DFT results

We ran r²SCAN+rVV10 on a surface Mo atom (bonded to O and 10 Mo, and to C of the adsorbate; 1.0 Å below the adsorbate-free surface's top heavy atom) beside intact adsorbed W(CO)6 on Mo(110)-(2×1) with 0.5 ML of O in threefold hollow sites (at a coverage of 0.89/nm²) (remark: at best metastable, as a reacted form is lower) and found that its d_Mo-O is 2.11 angstrom, its shortest Mo–Mo bond length is 2.64 angstrom, its upper end of the Mo–Mo bond-length range is 3.31 angstrom and its Mo–C bond length to the adsorbate is 2.04 angstrom.
When wurtzite AlN with Mg on 12.5% of the cation sites and Zr on 12.5% of the cation sites, with the dopants filling adjacent basal planes in turn (stress-free, Al36Mg6Zr6N48 cell) is calculated with r²SCAN+rVV10 (remark: this method missed its lab check), the squared thickness-mode coupling factor k_t² is 5.8 %.
When the band of the O-H stretch of hydrogen-bonded OH bonded to Si (the higher in wavenumber of 2 such; one mode per cell) at the reacting site before the step O-H* + SiMe2(NMe2)2 → O-SiMe(NMe2)2* + CH4 on amorphous SiO2 with a surface OH density of 4.1 nm⁻² (simulation cell of 1.5 nm²) is calculated with GGA-PBEsol (remark: one small patch, and a learned potential made the glass), the average bond length for the stretching mode is 0.991 angstrom.
When the reaction Ti(N(CH3)2)2Cl2* + H* → Ti(N(CH3)2)Cl2* + HN(CH3)2* on Al-terminated γ-TiAl(110) is calculated with harmonic transition-state theory on rev-vdW-DF2 (remark: this method missed its lab check on barriers), the log10 of the forward rate constant in site⁻¹ s⁻¹ at 200 °C and unit coverages is -1.3, the log10 of the forward rate constant in site⁻¹ s⁻¹ at 300 °C and unit coverages is 1.6, the log10 of the forward rate constant in site⁻¹ s⁻¹ at 400 °C and unit coverages is 3.7 and the log10 of the reverse rate coefficient in s⁻¹ per surface site at 300 °C, for unit coverages of the reacting species is 4.1.
When an O atom (bonded to 1 In and 3 Zn; 2.81 Å from the defect) at an O vacancy holding one H (charge -1; as H on metal; the missing O was bonded to 2 Ga and 1 Zn; nearest metals Ga at 1.4 Å, Ga at 1.4 Å, Zn at 1.9 Å, Ga at 3.8 Å and In at 3.8 Å) in a-InGaZnO4 at a low density of 5.24 g/cm³ is calculated with r²SCAN (remark: such values missed their lab check; a learned potential made the glass; metals trap two of the electrons, and in HSE06 such forms are almost never as stable as charge +1), the ¹⁷O quadrupolar coupling constant C_Q is 1.02 MHz and the EFG asymmetry parameter η is 0.84.
When the vacancy-vacancy pair (V(O)–V(Zr)) in HfZrO4 (hafnium zirconium oxide) in #7 (polar orthorhombic phase, Hf and Zr in alternate (001) planes, charge -2, on the O site with 2 Zr at 2.04 to 2.16 Å and 1 Hf at 2.13 Å, atom: Hf with 6 O at 2.00 to 2.16 Å, 2.3 Å from the defect) is calculated with r²SCAN ΔSCF (remark: such values missed their lab check, which had only other elements; the frozen core may make Hf's shifts 10 to 20% too large), the ΔE_B(Hf 4f) relative to the perfect crystal is -0.05 eV, the initial-state Hf 4f binding-energy shift with respect to the pristine crystal is -0.04 eV and the ΔE_B(Hf 4f) due to final-state effects (vs. the pristine host) is -0.01 eV.
We ran scalar-relativistic LDA on an isolated pair of neutral Cr and Te atoms (lowest electronic state found, relative to the separate atoms) (remark: not checked against measurements) and found that its interaction potential at an internuclear distance of 0.7 Å is 625.1 eV, its interaction potential at an internuclear distance of 0.8 Å is 388.9 eV, its interaction potential at an internuclear distance of 0.9 Å is 252.8 eV, its interaction potential at an internuclear distance of 1 Å is 165.6 eV, its interaction potential at an internuclear distance of 1.1 Å is 108.0 eV and its interaction potential at an internuclear distance of 1.2 Å is 69.86 eV.
When the aqueous conversion of [AlF3(OH)]⁻ (tetrahedral, singlet) to [AlF3(OH)(H2O)]⁻ (trigonal bipyramidal, singlet) (water gained or lost referenced to the liquid) is calculated with LC-ωPBE-D3(BJ)/SMD//B3LYP-D4 with no outer waters (remark: not checked against measurements), the standard Gibbs free energy change at 25 °C is 29.4 kJ mol⁻¹.
When wurtzite AlN with Ge on 18.8% of the cation sites and compensating vacancies on 6.25% of the cation sites (stress-free, one quasi-random Al36Ge9N48 cell, uniform polarization reversal through the layered hexagonal structure) is calculated with r²SCAN+rVV10, the average anion displacement relative to the cations is 1.189 angstrom and the Z* of an anion averaged over its travel is -2.99 e.
When a pair of neutral Sb and Pt atoms in vacuum (lowest state found, E(AB) − E(A) − E(B)) is calculated with scalar-relativistic r²SCAN (remark: not checked against measurements; lacks spin-orbit coupling, which matters here), the interaction potential at an internuclear distance of 1.2 Å is 132.7 eV, the interaction potential at an internuclear distance of 1.3 Å is 84.48 eV, the interaction potential at an internuclear distance of 1.4 Å is 53.41 eV, the interaction potential at an internuclear distance of 1.5 Å is 32.52 eV, the interaction potential at an internuclear distance of 1.6 Å is 18.94 eV and the interaction potential at an internuclear distance of 1.8 Å is 4.485 eV.
We ran scalar-relativistic r²SCAN on a pair of neutral K and V atoms in vacuum (classical trajectories on the repulsive branch of the lowest potential curve found, V impinging on stationary K, laboratory impact energy) (remark: not checked against measurements) and found that its nuclear stopping power per unit atomic number density at 230 eV is 378 eV Å², its nuclear stopping power per unit atomic number density at 691 eV is 649 eV Å², its nuclear stopping power per unit atomic number density at 2303 eV is 1080 eV Å² and its nuclear stopping power per unit atomic number density at 6909 eV is 1490 eV Å².
We ran r²SCAN (VASP) on Ca replacing In at the coherent twin interface with (111) twin plane in InP (indium phosphide) in #216 (rotational twin, q = -1, referenced to the corresponding bulk site on the polar fault's low-energy side) (remark: not checked against measurements; uncertain by about 0.005 eV from the potential step across the fault) and found that its segregation energy E_seg (negative if favourable) in locally hexagonal stacking, 1.3 Å from the fault centre on the anion-face side is -0.034 eV, its site energy at 2.1 Å from the fault center toward the cation face (cubic stacking) is -0.031 eV, its segregation energy E_seg (negative if favorable) in locally cubic stacking, 4.7 Å from the fault center on the anion-face side is -0.003 eV and its site energy at 5.6 Å from the fault center toward the cation face (cubic stacking) is 0.015 eV.